Calculated properties

Au2BaO2 [I4_1/amd, tetragonal], neutral Va(Ba), 30-atom supercell, elemental reference states by PBEsol -> E_form 5.77 eV
GaV5B2 [I4/mcm, tetragonal], neutral Va(V) (14-fold site), 32-atom supercell, elemental reference states by r²SCAN -> E_form 3.22 eV
ZnCdMgSe3 [Cm, monoclinic], neutral Se(Mg), 36-atom supercell, elemental reference states by r2SCAN-L (remark: doubtful: it includes the strain energy of another functional's geometry) -> E_form 4.29 eV
Sr2CaSnTe4 [P2/m], neutral Sr vacancy (site 2 of 2), 32-atom cell, from the pure elements by r2SCAN+rVV10 -> E_form 5.88 eV
In3Zr [I4/mmm, tetragonal], neutral Va(In) (site 1 of 2), 36-atom cell, In-rich growth conditions by r²SCAN -> E_form 1.80 eV
AsSeCl [C2/m, monoclinic], neutral Va(Se), 36-atom supercell, elemental reference states by HSE06+D3(BJ) (remark: doubtful: it includes the strain energy of another functional's geometry) -> E_form 1.10 eV
Ga3Pt4Sr2As [C222, orthorhombic], neutral Va(Ga) (4-fold site), 30-atom supercell, elemental reference states by SevenNet-0 (machine-learned potential) (remark: doubtful: it relaxed to a cell whose proportions differ from the given one's by over 8%) -> E_form 0.87 eV
SnCu2Br6, neutral Sn(Cu) in a sheet, 36-atom supercell, elemental reference states by LDA (remark: doubtful: it includes the strain energy of another functional's geometry) -> E_form -0.78 eV
GaMg6O8 [Fm-3m, cubic], neutral Va(O) (5-fold site), 30-atom supercell, elemental reference states by MACE-MPA-0 (machine-learned potential) -> E_form 1.80 eV
CuNiZr4 [I422, tetragonal], neutral Va(Ni), 24-atom supercell, elemental reference states by SevenNet-l3i5 (machine-learned potential) -> E_form 1.56 eV
MoVNb2 [F-43m, cubic], neutral Mo(Nb) (next to 4 Mo and 4 Nb), 32-atom supercell, elemental reference states by PET-OMAD-S (machine-learned potential) -> E_form -0.26 eV
Ir2CaSrSi2 [P4mm, tetragonal], neutral Ca(Sr), 24-atom supercell, elemental reference states by MS2 (remark: doubtful: it includes the strain energy of another functional's geometry) -> E_form -0.01 eV
AlGa4N4P [Imm2, orthorhombic], neutral Al(P), 50-atom supercell, elemental reference states by r2SCAN+D3(BJ)+SOC (remark: doubtful: it includes the strain energy of another functional's geometry) -> E_form 2.60 eV
Na [Im-3m, cubic], neutral C(i), 32-atom supercell, elemental reference states by LDA -> E_form 4.34 eV
TiCsO6I [P312, trigonal], neutral Ar(i), 27-atom supercell, elemental reference states by r²SCAN -> E_form 0.74 eV
Rb2As3 [Fmmm, orthorhombic], neutral O(i), 30-atom cell, Rb-rich growth conditions by AM05 (remark: doubtful: it includes the strain energy of another functional's geometry) -> E_form -1.85 eV
In3Sc2YN6 [P4/mmm, tetragonal], neutral Va(In) (site 1 of 2), 48-atom supercell, elemental reference states by BEEF-vdW (remark: doubtful: it includes the strain energy of another functional's geometry) -> E_form 3.92 eV
In4Cu3Ni5 [P2/m, monoclinic], neutral Va(Cu) (next to 2 Cu, 4 In and 6 Ni), 24-atom supercell, elemental reference states by PBEsol -> E_form 1.02 eV
Fe3Mo4 [Cmmm, orthorhombic], neutral Va(Mo) (14-fold site), 42-atom cell, Fe-rich growth conditions by PBEsol (remark: doubtful: the cells may be in different spin or electronic states, so their differences needn't come from the stated change) -> E_form 2.83 eV
Bi2Sr2O2Te3 [C2/m, monoclinic], neutral Te(Bi), 27-atom supercell, elemental reference states by r²SCAN -> E_form 1.68 eV
MoWV2Te8 [P3m1, trigonal], neutral Va(Mo), 48-atom supercell, elemental reference states by SCAN+rVV10 (remark: doubtful: it includes the strain energy of another functional's geometry) -> E_form 3.25 eV
Al5InP2As4 [Pm, monoclinic], neutral Va(As) (site 2 of 4), 24-atom supercell, elemental reference states by HSE06 (remark: doubtful: it includes the strain energy of another functional's geometry) -> E_form 3.05 eV
ordered GeSe0.75Te0.25 [Pm, monoclinic], neutral Se(Te), 32-atom supercell, elemental reference states by vdW-DF (remark: doubtful: it includes the strain energy of another functional's geometry) -> E_form -0.74 eV
Ge2Si3C3 [Amm2, orthorhombic], neutral Si(C) (site 2 of 2), 32-atom supercell, elemental reference states by r²SCAN (remark: doubtful: it includes the strain energy of another functional's geometry) -> E_form 0.76 eV
ScNi4Zn [F-43m], neutral Zn-on-Ni antisite, 24-atom cell, from the pure elements by HSE06 (remark: doubtful: it includes the strain energy of another functional's geometry) -> E_form -0.04 eV
Y4Pd3Ge [Pmm2], neutral Ge vacancy, 32-atom cell, from the pure elements by HSE06 (remark: doubtful: it includes the strain energy of another functional's geometry) -> E_form 2.07 eV
Sn4PbS5 [I4, tetragonal], neutral Va(S) (next to 1 Pb and 5 Sn), 30-atom supercell, elemental reference states by PET-MAD-S 1.6 (machine-learned potential) -> E_form 1.77 eV
PtTeSe4, neutral Pt(Se) (next to 2 Pt and 1 Te) in a sheet, 36-atom supercell, elemental reference states by r2SCAN+rVV10 (remark: doubtful: it includes the strain energy of another functional's geometry) -> E_form 1.68 eV
Nb3V8Al [P3m1], neutral Al-on-Nb antisite (next to 4 Nb and 12 V), 36-atom cell, from the pure elements by r2SCAN+SOC (remark: doubtful: it includes the strain energy of another functional's geometry) -> E_form 0.27 eV
AgYS2 [P-42_1m, tetragonal], neutral Va(S), 32-atom supercell, elemental reference states by MACE-MPA-0+D3(BJ) (machine-learned potential) -> E_form 3.32 eV
Zn3Cd4S4Se3 [R3m, rhombohedral], neutral Zn(i), 42-atom supercell, elemental reference states by HSE06 (remark: doubtful: it includes the strain energy of another functional's geometry) -> E_form 2.71 eV
Al4RhLaSi2 [P4/mmm, tetragonal], neutral Va(Rh), 32-atom supercell, elemental reference states by PBEsol -> E_form 4.21 eV